- tetragonal Ga5PAs4 (space group I-4m2, No. 119), at the lattice parameters of In5PAs4: PET-OMAD-S+D3(BJ) (machine-learned potential) (remark: without LO-TO splitting) top zone-centre optical mode 283 cm⁻¹
- cubic SnCuMgLi (space group F-43m, No. 216): HSE06 (remark: without LO-TO splitting) top zone-centre optical mode 347 cm⁻¹